Mo-site Be in amorphous MoN, mean over sites by PBEsol on r2SCAN geometries (remark: not checked against measurements; a learned potential made the glass) => substitution energy (against bulk Be and bulk Mo) 0.38 eV
gaseous Co(C19H29Si) (C19H29Si has SMILES CC1=C(C)C(C[Si]([c-]2cccc2)(C(C)C)C(C)C)=C1C), from the crystal with space group P21/c, 4 formula units per primitive cell by rev-vdW-DF2 => dipole moment 1.16 D, mean Co-C bond length 2.011 Å
surface reaction MoBr₄* + Si* ⟶ MoBr₃* + SiBr* over Si-terminated Mo₃Si(110) with 17.7 nm⁻² of preadsorbed Si, 1.35 nm² cell by harmonic transition-state theory on r2SCAN+rVV10//rev-vdW-DF2 (remark: the same calculation in rev-vdW-DF2 missed its lab check on clean surfaces' barriers; the surface itself rearranges; an adsorbed state may be short-lived; the barrier may be too high, as the path starts above the reactants' lowest state; the search may have missed a lower arrangement of the layer; a lower path, on which other bonds change too, may exist; the barrier may be too low, as DFT didn't follow the whole path; DFT didn't follow the whole path) => log10 of the backward rate constant in s⁻¹ (300 °C, per site at unit coverages) -11.1
bare rutile TiO2(110), ordered monolayer of the phosphonic acid C18H39O3P (R-PO(OH)2 → RPO3H* + H*, R = octadecyl, H* on a surface anion) by r2SCAN+rVV10 on rev-vdW-DF2 geometries (remark: not checked against measurements; sensitive to the slab's thickness; a small difference, which magnifies errors; at one density or more, protons moved, so the layer isn't quite the equation's product) => reaction energy per added molecule (on going from 2.61 to 3.49 per nm², negative if favourable) -3.5 eV
NbN (Fm-3m), in shear on (110) along [001], other stresses relaxed by r²SCAN (remark: this method missed its lab check; in r2SCAN the structure is unstable, or nearly so, even before it's strained; another distortion may set in much earlier; earlier instabilities weren't tested; the crystal gives way abruptly) => ideal shear strength (first peak of the true stress) 61.4 GPa
bare tetragonal SrTiO3(001), SrO-ended, ordered monolayer of the thiol C4H10S (R-SH → RS* + H*, R = butyl, H* on a surface anion), 4.95 molecules per nm², 3 per cell by rev-vdW-DF2 (remark: this kind of calculation missed its lab check; protons moved, so the layer isn't quite the equation's product) => monolayer thickness (from the uncoated surface's top atom to the molecules', not counting H) 7.2 Å
zinc-blende InP (F-43m), Cd on In's site next to Si on In's site, charge 0, Cs symmetry, local vibrational mode: the 3rd highest of 8 found about its light atoms by r²SCAN (remark: further local modes may be missing) => harmonic wavenumber 403 cm-1, harmonic wavenumber (64-site cell, one k-point) 404 cm-1, harmonic wavenumber (³⁰Si in place of ²⁸Si at the defect's Si) 395 cm-1
GaN(0001), with three Cl for every four top Ga atoms, etch step *GaCl + HCl(g) → *GaCl-Cl + H (on 1 N), where Cl is shared with Ga and Ga (HCl splitting its H-Cl bond), at a site where one Ga atom starts bonded to N at 1.94, N at 1.95, N at 1.97, Cl at 2.17 Å, 1.05 nm² cell by r2SCAN+rVV10 (remark: not checked against measurements; a higher saddle may lie on the way; a lower path may exist; the polar slab has an unscreened field; the saddle covers only a later part of the step) => activation barrier (from the adsorbed state) 2.03 eV, transition-state energy (relative to the separated reactants) 1.83 eV, overall barrier (largest rise from any state to a later one) 2.03 eV
zinc-blende SiGe (F-43m), P on Si's site next to a vacancy of Si, an ordered alloy, net spin 1 μB at charge -2 and 0 μB at charge -3 by HSE (remark: the same atoms are lower as another defect; such barriers missed their lab check, and real ones can be far lower) => classical capture barrier from the configuration-coordinate curves (electron capture at charge -2) 0.01 eV, Marcus capture barrier (electron capture at charge -2) 0.01 eV, Marcus capture barrier (hole capture at charge -3) 1.63 eV
clean β-Ga₂O₃(010) surface, reaction Ga* + 3 HCl(g) + PEt3(g) → Ga vacancy holding 3 H + GaCl3(PEt3)(g) at a top Ga atom (originally bonded to 3 O), 1.37 nm² cell by RPBE//r2SCAN+rVV10 (remark: not checked against measurements; the surface is metastable, as it has a lower form) => overall reaction energy per atom removed -5.12 eV
an intermediate of the gas-phase ligand exchange Ru(CH2CHCH2)2(cod) + BH3 → RuH(CH2CHCH2)(cod) + BH2CH2CHCH2, singlet, with both the old and the new bonds; cod: 1,5-cyclooctadiene by ωB97X-D3(BJ) => Ru-C distance (bond that the reaction breaks) 2.31 Å, Ru-C Mayer bond order (bond that the reaction breaks) 0.90, B-H distance (bond that the reaction breaks) 1.35 Å, B-H Mayer bond order (bond that the reaction breaks) 0.46, Ru-H distance (bond that the reaction forms) 1.69 Å, Ru-H Mayer bond order (bond that the reaction forms) 0.44
monoclinic HfO₂, Nb replacing Hf adjacent to Si replacing Hf, charge 0, spin 1/2, about C1 symmetry, nucleus: Si with 4 O at 1.64 to 1.72 Å, part of the defect, 3.81 Å from the atom with the most spin by r2SCAN on HSE06 geometries (remark: the isotropic part lacks core polarization) => isotropic ²⁹Si hyperfine coupling a -2.10 MHz, axial ²⁹Si hyperfine coupling b (A∥ = a + 2b) -0.32 MHz
Al3 Sc1 (Pm3̄m), L12 structure, under a constant hydrostatic pressure of 8 GPa, in tension along [100], other stresses relaxed, stress and strain counted from the hydrostatic state by r²SCAN (remark: past the first instability in r2SCAN) => transverse strain (perpendicular to the load and to [010], at 32.5% tensile strain) -4.4 %, transverse strain (perpendicular to the load and to [010], at 35% tensile strain) -4.8 %, transverse strain (perpendicular to the load and to [010], at 37.5% tensile strain) -5.0 %, transverse strain (perpendicular to the load and to [010], at 40% tensile strain) -5.2 %, transverse strain (perpendicular to the load and to [010], at 42.5% tensile strain) -5.4 %, transverse strain (perpendicular to the load and to [010], at 45% tensile strain) -5.5 %
reaction Ru(tmm)(CO)3* → Ru(CO)3* + tmm* on Ru(10-15) precovered with 8.9 CO per nm², 1.69 nm² cell, tmm: trimethylenemethane by harmonic transition-state theory on RPBE//rev-vdW-DF2 (remark: an adsorbed state may be short-lived; the saddle has no imaginary mode on a rigid slab; may be too fast, as any rise to the separated fragments isn't counted; the reactant is unbound in this method, so this means little) => log10 of the forward rate constant in s⁻¹ (200 °C) 7.0, log10 of the forward rate constant in s⁻¹ (300 °C) 8.2, log10 of the forward rate constant in s⁻¹ (400 °C) 8.9
CoSi2 (Fm-3m), randomly placed Si vacancies, 12.1 per 100 lattice sites, or 18% of the Si sites, begun with parallel moments, atoms at rest, averaged over directions by r2SCAN + Kubo-Greenwood on PBEsol geometries (remark: the true value may be far higher, owing to localization; the lattice partly rebuilt itself on relaxing; a cell changed shape, which a film might not allow; not fully relaxed; this functional tends to overestimate metals' moments) => residual resistivity of one spin channel alone (spin parallel to the starting moments) 590 μΩ cm, residual resistivity of one spin channel alone (spin antiparallel to the starting moments) 660 μΩ cm
bare ZnO(101̄0) in the wurtzite structure, ordered monolayer of the phosphonic acid C11H25O4P (R-PO(OH)2 → RPO3H* + H*, R = 11-hydroxyundecyl, H* on a surface anion), 2.39 molecules per nm², 2 per cell by BEEF-vdW on rev-vdW-DF2 geometries (remark: not checked against measurements; protons moved, so the layer isn't quite the equation's product) => reaction energy per molecule (from the uncoated surface and the gas, negative if favourable) -3.63 eV